Calculated properties

Within r2SCAN, ordered ScTe₀.₅Se₀.₅ in R3m, rhombohedral is found to have an a of 3.899 Å and a unit-cell edge length c of 20.66 Å.

As replacing Te in ordered GeSe₀.₅Te₀.₅ in R3m, rhombohedral (1 in every 7 substituted) was studied in r2SCAN, where its a equals 3.996 Å, its unit-cell edge length c equals 21.94 Å, its ⟨d⟩ from the doped site to its 6 NNs equals 2.840 Å and its volume change per atom equals -1.613 %.